Calculated properties

r²SCAN gives the neutral P_As defect (site 2 of 3) in GaAl4P2As3 (space group R3m) (70-atom simulation cell, with respect to the elemental phases) a ΔEf of -0.2 eV. r2SCAN+SOC predicts that a neutral Ag vacancy (site 5 of 5) in Ag12GaSn3 (space group P4/mmm) (32-atom cell, from the pure elements) (remark: doubtful: it includes the strain energy of another functional's geometry) has a ΔEf of 0.5 eV. MS1 predicts that a neutral O interstitial in Sr2GdRuO6 (space group P21/c) (40-atom cell, from the pure elements) (remark: not the ground state; doubtful: it includes the strain energy of another functional's geometry) has a ΔEf of 1.1 eV. r²SCAN predicts that the neutral V_In defect (next to 3 As and 1 P) in In2PAs (space group Pca21) (32-atom simulation cell, with respect to the elemental phases) has a ΔEf of 3.0 eV. HSE predicts that a neutral Li interstitial in Si5C3 (space group P3m1) (32-atom cell, Si-rich) (remark: doubtful: it includes the strain energy of another functional's geometry) has a ΔEf of 0.6 eV. MACE-MPA-0 (machine-learned potential) predicts that the neutral P_i defect in LaHfP2 (space group R-3m) (28-atom simulation cell, with respect to the elemental phases) has a ΔEf of 2.9 eV. HSE predicts that the neutral V_Au defect in ScAu2Al (space group Fm-3m) (32-atom simulation cell, with respect to the elemental phases) (remark: doubtful: it includes the strain energy of another functional's geometry) has a ΔEf of 1.1 eV. DFT-LDA gives the neutral N_i defect in Hf3Zr4TiN8 (space group Cm) (48-atom simulation cell, with respect to the elemental phases) (remark: doubtful: it includes the strain energy of another functional's geometry) a ΔEf of 1.4 eV.